compound; symmetry; system; method; magnitude of the Na displacement from its lattice site for defect charge +1 [Å]
ZnInGaO4; R3m; Na on Zn's site; DD-RSH-CAM; 0.06